Calculations on α-AgSbS2 (C2/c) (+0.75% uniaxial strain along [001]) with PBE yield an effective mass of electrons of 0.61 m₀.

Calculations on matlockite PbFCl (at 6 gigapascals) with PBE yield an effective mass of electrons of 0.39 m₀.

With AM05, we obtain for B6N5As (Cm, no. 8) an effective mass of electrons of 0.44 m₀.

With r2SCAN+rVV10, we obtain for Pb2ZrTiO6 (I4/m) (remark: doubtful) an effective mass of electrons of 0.84 m₀.

With vdW-DF, we obtain for ordered W0.5Mo0.5Se2 (P-6m2, no. 187) (biaxial ε∥ = -1.6%, (0001) plane) an effective mass of electrons of 0.49 m₀.

Calculations on WMoS4 (R3m) (+3% uniaxial strain along [11-20], other dimensions held) with vdW-DF-C09 yield an effective mass of electrons of 0.64 m₀.

With r²SCAN, we obtain for titanium orthosilicate (Cc, no. 9) (remark: doubtful) an effective mass of electrons of 3.84 m₀.

With mBJ, we obtain for YLuAl2O6 (P-3m1, no. 164) (biaxial ε∥ = -0.8%, (10-10) plane) an effective mass of electrons of 0.47 m₀.